First-principles data

When AgBBaSe3 (space group C2/m) is calculated with r2SCAN+rVV10 shifted to the HSE06 gap, the long-wavelength index of refraction is 2.50, the ion-clamped dielectric constant is 6.25, the n(589 nm) is 2.75, the zero-frequency electronic birefringence Δn(0) is 0.273, the Δn(589 nm) is 0.531 and the lowest photon energy with direct absorption coefficient α_dir ≥ 1 μm⁻¹ is 1.85 eV.
We ran r2SCAN+rVV10 on β-AgI and found that its nearest-neighbour Ag–I distance is 2.82 Å.
When GdSbAt6 (space group C2) is calculated with r2SCAN+rVV10, the theoretical direct band gap is 2.04 eV and the theoretical band-gap energy (incl. SOC) is 1.36 eV.
When Dy6FeSb2 (space group P-62m) is calculated with r2SCAN+rVV10, the imaginary part of the interband dielectric function at 0.5 eV is 46, the imaginary part of the interband dielectric function at 0.75 eV is 36, the imaginary part of the interband dielectric function at 1 eV is 31, the imaginary part of the interband dielectric function at 1.25 eV is 26, the imaginary part of the interband dielectric function at 1.5 eV is 19 and the imaginary part of the interband dielectric function at 2 eV is 12.
When C2Cr4GeZn (space group P-6m2) is calculated with r²SCAN, the logarithmic derivative of the magnetic moment with respect to volume is 1.36 and the inverse volume compressibility is 122 GPa.
When Ga2LaPt2Zn (space group P-3m1) is calculated with r²SCAN, the ωp is 5.22 eV, the √⟨v_F²⟩ is 6.20 ×10⁵ m/s, the product of resistivity and mean free path is 12.7 ×10⁻¹⁶ Ω m², the minimum unscreened plasma frequency is 2.35 eV, the maximum plasma frequency is 6.17 eV and the ρλ along the most favorable axis is 9.48 ×10⁻¹⁶ Ω m².
When Rb2S5Sn2 (space group C2/c) is calculated with r2SCAN+rVV10, the nearest-neighbour Sn–S distance is 2.42 Å and the nearest-neighbour Rb–S distance is 3.23 Å.
We ran r2SCAN+U+rVV10 on ordered VI1.5Br0.5 (space group C2/m) and found that its b-axis electron effective mass is 1.2 m_0, its conduction-band effective mass normal to the (001) plane is 5.3 m_0 and its electron m* (∥ a) is 7.1 m_0.
We ran r2SCAN+rVV10 on CuLa3Se6 (space group P2_1/m) and found that its average electron effective mass is 0.23 m_0.
When CrF5Sr (space group P2_12_12_1) is calculated with r2SCAN+U, the density-of-states mass of conduction electrons is 27 m_0, the effective DOS Nc (T = 300 K) is 3.6e+21 per cm³, the CB1–CB2 separation within the CBM spin channel is 0.00 eV, the effective hole mass is 26 m_0, the mh* (DOS) is 23 m_0 and the effective density of states at the valence band edge at 300 K is 2.8e+21 per cm³.
When AuNb2Ti5 (space group I4/mmm) is calculated with r²SCAN, the bulk modulus B0 is 135 GPa.
We ran r2SCAN+rVV10 on ordered Cs2RbSb0.5As0.5 (space group P-6m2) and found that its density-of-states mass of conduction electrons is 0.20 m_0, its effective DOS Nc (T = 300 K) is 2.2e+18 per cm³, its energy separation between the two lowest conduction bands is 1.55 eV, its effective hole mass is 1.9 m_0, its mh* (DOS) is 3.5 m_0 and its effective density of states at the valence band edge at 300 K is 1.6e+20 per cm³.
We ran r²SCAN on Ca2GeIn2Sr (space group Cmcm) and found that its ⟨q_Bader⟩(Sr) is 1.31 e, its ⟨q_Bader⟩(Ca) is 1.37 e, its ⟨q_Bader⟩(In) is -1.17 e and its ⟨q_Bader⟩(Ge) is -1.70 e.
When Li2MgPt2Si2 (space group R-3m) is calculated with HSE06, the theoretical Eg is 0.00 eV.
When Hg2MoO3(SeO3) (space group Pbcm) is calculated with HSE06, the theoretical Eg is 3.07 eV.
We ran r²SCAN on NaInMo2O8 (space group P-1) and found that its theoretical direct band gap is 4.25 eV.
When Al6AuCuY2 (space group P4mm) is calculated with r²SCAN, the number of electrons in occupied 3p states per Al atom is 2.3 and the mean energy of the filled aluminum 3p states measured from the Fermi level is -3.38 eV.
We ran GW (G0W0 from r2SCAN) on InNbO4 (space group P2/c) and found that its theoretical Eg is 5.06 eV.
When FrKTe5 (space group Cm) is calculated with r2SCAN+rVV10, the me* at 24° from [101] is 0.093 m_0, the me* at 18° from [10−1] is 2.8 m_0 and the b-axis electron effective mass is 3.4 m_0.
We ran r²SCAN on TiNi14Sn (space group P4/mmm) and found that its ⟨q_Bader⟩(Ti) is 1.44 e, its ⟨q_Bader⟩(Ni) is -0.14 e and its ⟨q_Bader⟩(Sn) is 0.59 e.
When InMg3Sr (space group P2_1/m) is calculated with r²SCAN, the main component Vzz of the EFG tensor at Sr is 3.33 ×10²¹ V/m², the EFG asymmetry parameter η at the Sr site is 0.11, the abs(CQ) for Sr is 24.6 MHz, the frequency of the uppermost Sr NQR line is 4.09 MHz, the main component Vzz of the EFG tensor at In is -4.54 ×10²¹ V/m² and the EFG asymmetry parameter η at the In site is 0.79.
When C3H6AuIN2S (space group P2_1/c) is calculated with r2SCAN+rVV10, the average electron effective mass is 2.90 m_0.
We ran r2SCAN+rVV10 on SiTa2Te4 (space group P2_1/c) and found that its mh* (DOS) is 1.3 m_0, its effective density of states at the valence band edge at 300 K is 3.7e+19 per cm³ and its energy separation ΔE to the next valence band is 0.20 eV.
We ran r2SCAN+rVV10 on CsSe3TmZn (space group Cmcm) (remark: 4f levels left out) and found that its E_above_hull is 0.0 meV/atom and its calculated density is 5.78 g/cc. As measured, CsSe3TmZn (Cmcm) has a density of 5.711 g/cm³ (orthorhombic, 153 K, calculated from lattice parameters).